First-principles data

r²SCAN run on diffusion of the pair of substitutional O and a vacancy on N sites along the Σ3 (111)[1-10] symmetric tilt grain boundary in rock-salt TiN (remark: not checked against measurements) finished: E_segr vs the same defect in bulk TiN (<0 = bound) = -0.22 eV